Calculated properties

We ran r2SCAN+rVV10 on a surface Mo atom (bonded to 10 Mo, and to Si of the adsorbate; level with the adsorbate-free surface's top heavy atom; one of 2 alike) beside intact adsorbed SiF2 on pristine Mo(110) (coverage 0.89 per nm²) and found that its shortest Mo–Mo bond is 2.69 angstrom, its maximum bond distance r_max(Mo–Mo) is 3.18 angstrom and its substrate–adsorbate bond distance d(Mo–Si) is 2.45 angstrom.